According to rev-vdW-DF2, AlClF2(a) → AlF2(a) + Cl(a) on RuAl(110)-Al/Ru has an Al-Cl separation at the saddle point for the dissociating bond of 2.54 Å, a magnitude of the imaginary vibrational wavenumber at the saddle point, slab kept rigid of 95 1/cm, a net atomic Bader charges summed over the adsorbate in the transition state of -0.21 e and a zero-point energy contribution to the forward activation barrier of -0.02 eV.
According to rev-vdW-DF2, the reaction Al(CH3)Cl* → Al(CH3)* + Cl* on Al/Cu-terminated θ-CuAl2(101) has an Al-Cl separation at the saddle point for the dissociating bond of 2.75 Å, a magnitude of the imaginary vibrational wavenumber at the saddle point, slab kept rigid of 43 1/cm, a net atomic Bader charges summed over the adsorbate in the transition state of -0.18 e and a zero-point energy contribution to the forward activation barrier of -0.01 eV.